Simulation summary

* Co13Pt3 [P-6m2]: r2SCAN+rVV10 net magnetic moment μ 1.60 μB per atom
* Sc₅Al₄ [P6₃/mcm]: DFT-PBEsol electrical resistivity of a square nanowire 8 nm wide at 300 K 83.0 μΩ cm
* Y₈Ge₅Sb [I-4]: DFT-r2SCAN atomic volume 25.3 A^3/atom
* LaNi5Si2 [Immm]: r2SCAN, with independent particles Im(ñ) of the film at 248 nm 1.78, film RI at 248 nm 1.98